DFT results

Compound	Symmetry	System	Theory	Remark	Result
additional B atom in a-Ti₃₅Al₁₅N₅₀	-	in one cell, at the most stable site, with nearby atoms N 1.52, Al 2.17, Ti 2.28, Ti 2.45, Ti 2.56, Ti 2.57, Ti 2.67 Å away, without zero-point energy	PBEsol on rescaled r2SCAN geometries	not checked against measurements; a most stable site has a host atom moved to another place, and a lower one may have been missed; a learned potential made the glass	lowest-energy-site solution energy per atom vs. α-rhombohedral B -0.12 eV
clean Si(001)-2×1	-	band of the wag of GeH2 bonded to Ge (mixed with the wag of H bonded to Ge and Si; the higher in wavenumber of 2 such; one mode per cell) at the reacting site after the step Ge2H6(g) → Ge2H5* + H* (at the two atoms of one dimer (bare Si and bare Ge)), 2.4 nm² cell	r2SCAN+rVV10	the product may have lower forms	harmonic vibrational frequency 734 cm-1; harmonic wavenumber ν̃ of the deuterated analogue (D instead of H) 525 cm-1
H-terminated Ge(111) (one H per surface Ge atom)	-	etch step (*Ge)GeHF2 → *GeF + GeHF(g) (GeHF leaving), 1.25 nm² slab model	RPBE//r2SCAN+rVV10	r2SCAN+rVV10 missed its lab check on barriers; the saddle covers only part of the step	activation energy barrier 1.33 eV; overall energy barrier (largest increase from any state to a subsequent one, including desorption) 1.33 eV
zinc-blende CdTe	F-43m	Ge on Cd's site	r2SCAN+rVV10 with HSE06 band edges	-	0–0 transition energy for electron capture starting from charge state +1 0.82 eV; Franck–Condon relaxation energy on electron trapping by the +1 charge state 0.24 eV; mean phonon energy of the q → q − 1 electron-capture transition with q = +1 16 meV; S (Huang–Rhys, lower bound) for e⁻ capture at q = +1 15.5; classical electron capture barrier for charge state +1 0.35 eV; full width at half maximum of the emission band at 300 K for electron capture at charge +1 0.27 eV
β-Si3N4(0001) with 6.0 NH2 and 6.0 NH per nm²	-	reaction N-SiH2(NMe2)* + NH3 → N-SiH2(NH2)* + HNMe2 (co-reactant's ligand exchange; following N-H* + SiH2(NMe2)2 → N-SiH2(NMe2)* + HNMe2; the grafted Si is bonded to one NH of the surface), 1.50 nm² cell	transition-state theory on r2SCAN+rVV10	this method missed its lab check on barriers	common logarithm of the rate coefficient in s⁻¹ for reaction from the adsorbed state at T = 300 °C -1.8; common logarithm of the rate coefficient in s⁻¹ for reaction from the adsorbed state at T = 400 °C -0.1
clean β-Ga₂O₃(010)	-	reaction GaCl3* + en(g) → GaCl3(en)* (en = ethylenediamine) at a top Ga atom (originally bonded to 3 O), A = 1.37 nm² per surface cell	HSE06-D3(BJ)//r2SCAN+rVV10	not checked against measurements; a state may be metastable; the surface is metastable, as it has a lower form	ΔE of ligand uptake -1.98 eV
exit-channel complex of the gas-phase RhH(PF₃)₄ + NH₂ → Rh(PF₃)₄ + NH₃ abstraction	-	spin multiplicity 2	ωB97M-V//ωB97X-D3(BJ)	not checked against measurements	enthalpy relative to the separated reactants at 298 K -170.9 kJ mol⁻¹
bare TiN(100) surface	-	reaction Zr(NEtMe)4 → Zr(NEtMe)3* + NEtMe* (dissociative adsorption), lateral cell area of 1.16 nm²	RPBE//r2SCAN+rVV10	r2SCAN+rVV10 missed its lab check on barriers; a higher saddle may lie on the way; crowded by its periodic images; the saddle covers only a later part of the step; the saddle covers only part of the step	energy barrier of the reverse step 0.70 eV
Lu-doped ZnO (P63mc, 1.39% of Zn sites substituted, 5.9×10²⁰ cm⁻³)	-	periodically doped with neutral impurities, r2SCAN cell parameters from before doping, excluding SOC	TASK on r2SCAN geometries	the same calculation in HSE06 missed its lab check	calculated doped-minus-undoped band gap difference using the host-like band edges -0.003 eV
amorphous indium-gallium oxide (1:5 In:Ga)	-	O atom (bonded to 1 In and 2 Ga; 2.66 Å from the defect) at an O vacancy (charge 0; the missing O was bonded to 3 Ga; nearest metals Ga at 1.5 Å, Ga at 1.7 Å, Ga at 1.9 Å, Ga at 3.6 Å and Ga at 3.6 Å)	HSE06 on r2SCAN geometries	such values missed their lab check; a learned potential made the glass	¹⁷O NMR quadrupolar coupling parameter C_Q -6.11 MHz
low quartz (silica)	-	substitutional Al on the Si site next to Li in an interstitial position (Al_Si–Liᵢ), charge -1, spin 1/2, about C1 symmetry, nucleus: Si with 4 O at 1.65 to 1.73 Å, with the most spin	PBEsol on HSE06 geometries	this charge is never the stable one; the isotropic part lacks core polarization	²⁹Si isotropic hf coupling (A_xx + A_yy + A_zz)/3 -379 MHz; ²⁹Si anisotropic hyperfine parameter b (with A∥ = a + 2b) -20.6 MHz
B-O bond-breaking step in the etching of borosilicate glass by aqueous F⁻ (cluster model B(OH)₂-OSi(OH)₃)	-	with 6 extra explicit water molecules and 1 M etchant, via an associative route	r2SCAN-D4/SMD//B3LYP-D4	this method missed its lab check	ΔG‡ at 25 °C (maximum rise in G from the reactants or any prior minimum) 50.6 kJ mol⁻¹; decadic logarithm of the Eyring–Polanyi rate per bond in s⁻¹ at 25 °C with etchant at 1 mol dm⁻³ 3.9
a shorted capacitor of polar (Pca21) ZrO2 (001) between CoAl(110) electrodes	-	8 cation planes thick, CsCl-type CoAl strained to fit the film, abrupt single-domain model, polarization counted from cubic fluorite	RPBE on r2SCAN+rVV10 geometries	not checked against measurements; the electrode is strained by up to 6.5%; sensitive to spin	internal electric field along the film normal (positive along the polarization) 6.0 MV/cm
pristine Al(111)	-	ordered monolayer of the alkyne C12H5F17 (R-C≡CH → RCC* + ½ H2, R = 1H,1H,2H,2H-perfluorodecyl), surface density 2.42 molecules per nm², 1 in each cell	r2SCAN+rVV10 on rev-vdW-DF2 geometries	not checked against measurements; a thicker slab binds a little more weakly	ΔE_rxn per molecule (vs uncoated surface + gas, negative if favourable) -1.34 eV
Pt2Si	I4/mmm	free-standing 1.29 nm thick (001) film, 9 atomic layers, both faces Si-terminated, 300 K, current along [010]	r2SCAN meta-GGA	not checked against measurements	ballistic electrical conductance per unit width with a rigid -0.2 eV shift of the Fermi level 8.65 G₀/nm; ballistic electrical conductance per unit width with a rigid -0.1 eV shift of the Fermi level 8.01 G₀/nm; ballistic electrical conductance per unit width with a rigid +0.1 eV shift of the Fermi level 6.03 G₀/nm; ballistic electrical conductance per unit width with a rigid +0.2 eV shift of the Fermi level 6.09 G₀/nm
gas-phase formation of Rh(OH)₃ and HCl from Rh(OH)₂Cl and H₂O by protonolysis	-	-	ωB97M-V//ωB97X-D3(BJ)	-	Eckart tunnelling factor κ at 100 °C for the highest TS 1; Eckart tunnelling factor κ at 200 °C for the highest TS 1; Eckart tunnelling factor κ at 300 °C for the highest TS 1; Eckart tunnelling factor κ at 400 °C for the highest TS 1
Si₀.₅Ge₀.₅(100)-2×1 with one F saturating the dangling bond of each dimer atom	-	etch step H(g) → H (on the site's neighbour Si), with the surface's Ge-Si parted (the first reaction of H• near the Si-Si back bond of (*GeF)(*Si)2SiF), near the site: one Si that starts bonded to Si at 2.35, Ge at 2.40, Ge at 2.40 and Ge at 2.40 Å, 1.22 nm² cell	rev-vdW-DF2//r2SCAN+rVV10	not checked against measurements; one random arrangement of the alloy	reaction energy from separated reactants to product -1.40 eV
In on Ni's site in amorphous Ni50Zr50	-	mean over sites	PBEsol on r2SCAN geometries	the same calculation in r2SCAN missed its lab check; a learned potential made the glass; only 1 site gave a value; sites were chosen for an easy hop of the host's atom	vacancy-mechanism activation energy referenced to Ni self-diffusion, ΔE_m − E_b with E_b positive for attraction -0.41 eV
Al4Sb3As	P-43m	Au on Al's site, an ordered alloy, with the pure elements as reservoirs	rev-vdW-DF2 with HSE06 band edges	not checked against measurements	ΔH_f (E_F = E_VBM + E_g/2) 1.80 eV; defect charge state q (E_F at midgap) -1 e
ZnO:Na (layered hexagonal, planarity enforced, Na = 8.33% of cations, compensating V_O = 4.17% of O sites)	-	fully relaxed Zn₄₄Na₄O₄₆ supercell, one special quasi-random structure	r2SCAN+rVV10	-	mean atomic charge of Zn from Bader analysis 1.29 e; mean atomic charge of Na from Bader analysis 0.85 e; mean atomic charge of O from Bader analysis -1.31 e
a single Ta adatom on W(110) under 1.5% of biaxial tension	-	-	r2SCAN+rVV10	this method missed its lab check on metal adatoms	ΔE_ads from the free atom (negative = exothermic) -7.557 eV
2H-molybdenum diselenide	-	substitutional Ag on the Mo site (Ag_Mo)	DD-RSH-CAM	a charge may not be stable	emission FWHM at 300 K for hole capture in charge state -2 0.17 eV
intermediate complex on the reactant side of the transition state for the gas-phase insertion MoOCl₄ + SiHCl → MoO(SiHCl₂)Cl₃	-	singlet state	ωB97X-D3(BJ)	-	entropy relative to the separated reactants at 298 K and 1 bar -164.7 J/(mol K); additional inter-reactant Mo–H bond distance 1.79 Å; Mo-H MBO (additional reactant–reactant bond) 0.50; Hirshfeld fragment charge (first reactant) -0.06 e
amorphous InGaZnO4 of low density (4.75 g/cm³)	-	O atom (bonded to 2 In, 1 Ga and 1 Zn; 3.27 Å from the defect) at an O vacancy (charge 0; the missing O was bonded to 2 In and 1 Ga; nearest metals Ga at 1.4 Å, In at 2.0 Å, In at 2.0 Å, Ga at 3.1 Å and Zn at 3.1 Å)	r2SCAN meta-GGA	such values missed their lab check; a learned potential made the glass	¹⁷O NMR quadrupolar coupling parameter C_Q 4.16 MHz; EFG asymmetry parameter η 0.37
Co_Si substitutional defect at the coincidence-site interface of tetragonal-phase MoSi₂(110) and Ti-terminated TiN(111)	-	solute coverage 1 atom per 0.71 nm², 4:9 coincidence cell, 0.1° rotation, TiN strained 0.9% and 0.6%	r2SCAN meta-GGA	not checked against measurements; an idealized interface, with no sites tried inside the TiN; the conductor would break within itself first	free-surface segregation energy from a substitutional site in bulk MoSi₂ (negative if bound), solute on the MoSi₂ fracture surface -1.59 eV
indium phosphide	-	P on the In site next to the In vacancy (P_In–V_In), charge -1, Cs symmetry, local vibrational mode: the 6th highest of 10 found about its light atoms, mostly of atoms other than the defect's P, in a phonon gap	r2SCAN meta-GGA	further local modes may be missing	fractional contribution to the mode kinetic energy from the lesser contributor of 2 phosphorus atoms 2.29 Å from the defect's phosphorus 0.05
orthorhombic germanium(II) selenide	-	Er dopant on a Ge site	HSE06 hybrid DFT	-	nearest-neighbor Er-Se distance (charge state +1) 2.83 Å; erbium displacement from the lattice site in the +1 charge state 0.58 Å
near-interface O_i at the GaN(0001)/Al₂O₃ interface	-	5.9 Å into the GaN from interface 1, the Ga face, (0001), of GaN against Al2O3, bonded to 4 Ga at charge +2, bonded to 3 Ga + 1 N at charge 0	HISS	one site in one model; includes a wider rearrangement of the stack; the defect moves or rebonds away from this site; the same calculation in HSE06 missed its lab check	effective Hubbard correlation energy U of the defect at charge +1 0.04 eV
reaction Rh(C2H4)2(acac)* → Rh(C2H4)2* + acac* on Rh(111) precovered with 10.2 Si per nm²	-	1.57 nm² cell, acac: acetylacetonate	optB88-vdW//rev-vdW-DF2	the same calculation in rev-vdW-DF2 missed its lab check on clean surfaces' barriers; the surface itself rearranges; a bond is so stretched that an adsorbate may be little more than its pieces; an adsorbed state may be short-lived; the saddle has no imaginary mode on a rigid slab	activation energy from the adsorbed reactant 0.06 eV
non-crystalline SiOₓ of composition x = 1.5 (Si₄₄O₆₆ cell)	-	reaction Si-O + NH3 → Si-NH2 + H-O of one molecule with one Si-O bond, for the bond with the lowest-energy transition state found	r2SCAN on r2SCAN+rVV10 geometries	barely checked against measurements; the glass is a bond-switching model; probably about 0.2 eV too low, to judge by coupled cluster on molecules	reaction barrier measured from the molecule's most stable state beside the bond 1.04 eV
Al(C2H5)3 adsorbed on Al-terminated RuAl(100) precovered with 2.5 Me-amd per nm²	-	1.61 nm² cell, Me-amd: N,N'-dimethylacetamidinate	optB88-vdW//rev-vdW-DF2	the same calculation in rev-vdW-DF2 missed its lab check on clean surfaces	adsorption energy, with more negative values meaning stronger binding -1.11 eV
an SnS-type monolayer of Sn2SSe (Sn and S above, Sn and Se below)	-	relaxed from a polar start	r2SCAN+rVV10	not checked against measurements	length of the shortest Sn–S bond at the 5-coordinated Sn site 2.57 Å; maximum Sn-S distance for Sn with 5 neighbors 3.43 Å; length of the shortest Sn–Se bond at the 5-coordinated Sn site 2.69 Å; maximum Sn-Se distance for Sn with 5 neighbors 3.28 Å